Calculated properties

When SnSb (Fm-3m) is measured, a = 6.142 Å (cubic B1) and the density is 6.94 g/cm³ (B1).
Task: estimate the DFT (PBEsol) result for rock-salt SnSb (Fm-3m).
Answer: lattice parameter a 6.090 Å, volumetric mass density 7.073 g/cm³, ⟨dNN⟩ 3.045 Å, minimum first-shell distance around Sn 3.045 Å and longest Sn–X distance (X = first-shell neighbor) 3.045 Å